Calculated properties

Task: estimate the r2SCAN with HSE06 band edges result for Fe on Li's site in NaLi3SiO4 (I41/a) (site 16f at 0.0 0.39 0.32).
Answer: no. of unpaired electrons for defect charge +2 5, no. of unpaired electrons for defect charge +1 4, no. of unpaired electrons for defect charge 0 3 and no. of unpaired electrons for defect charge -1 2

Q: What does DFT-r2SCAN give for a neutral Ca vacancy in orthorhombic CaTiO3 (Pnma) (Ca-rich)?
A: The defect formation enthalpy ΔH_f is 9.86 eV.